DFT results

CoAg3Cu4 in P2/m by SevenNet-0 (machine-learned potential) -> lowest optical phonon at the zone centre (negative if imaginary) 11.73 cm⁻¹
AuNb$_4$ in Fmmm by PET-OMAD-S (machine-learned potential) -> lowest optical phonon at the zone centre (negative if imaginary) 37.96 cm⁻¹
PbMg3SeTe3 in Pmm2 by PET-OMat-S+D3(BJ) (machine-learned potential) -> lowest optical phonon at the zone centre (negative if imaginary) 23.66 cm⁻¹
GeHfO$_4$ in P2$_1$/c by MACE-MPA-0 (machine-learned potential) -> lowest optical phonon at the zone centre (negative if imaginary) 70.08 cm⁻¹
Nb4MoIr3 in I4/mmm by PET-OMat-S (machine-learned potential) -> lowest optical phonon at the zone centre (negative if imaginary) -89.08 cm⁻¹
ordered Mg$_{0.25}$Cd$_{0.25}$Zn$_{0.25}$Hg$_{0.25}$S in Pmm2 by DFT (PBEsol) -> lowest optical phonon at the zone centre (negative if imaginary) 29.62 cm⁻¹
CLa$_5$Se$_4$ in I4 by SevenNet-0 (machine-learned potential) -> lowest optical phonon at the zone centre (negative if imaginary) 57.05 cm⁻¹
B$_4$Ni$_7$Pt in Cmm2 by DFT (PBEsol) -> lowest optical phonon at the zone centre (negative if imaginary) 81.16 cm⁻¹
BaHfO$_6$P$_2$ in R$\bar{3}$ by MACE-MPA-0+D3(BJ) (machine-learned potential) (remark: doubtful: it relaxed to a cell whose proportions differ from the given one's by over 8%) -> lowest optical phonon at the zone centre (negative if imaginary) 87.73 cm⁻¹
Br$_2$FHSr$_2$ in P$\bar{4}$m2 by PET-MAD-S 1.6 (machine-learned potential) -> lowest optical phonon at the zone centre (negative if imaginary) 88.71 cm⁻¹
Mn3CoNi12 in P4/mmm by SevenNet-0 (machine-learned potential) -> lowest optical phonon at the zone centre (negative if imaginary) 65.98 cm⁻¹
AgInS$_2$ in P3m1 by DFT (LDA) -> lowest optical phonon at the zone centre (negative if imaginary) 30.51 cm⁻¹
tetragonal LiO$_2$Y by MACE-MPA-0 (machine-learned potential) -> lowest optical phonon at the zone centre (negative if imaginary) 70.95 cm⁻¹
Si$_3$U in Pm$\bar{3}$m, +1.5% biaxial strain in the (001) plane by DFT (r2SCAN) -> lowest optical phonon at the zone centre (negative if imaginary) 163.2 cm⁻¹
CGe in P6$_3$/mmc, -3.6% uniaxial strain along [0001] by DFT (LDA) -> lowest optical phonon at the zone centre (negative if imaginary) 28.58 cm⁻¹
Hf$_3$Pt$_5$ in Pbam by DFT (PBEsol) -> lowest optical phonon at the zone centre (negative if imaginary) 14.67 cm⁻¹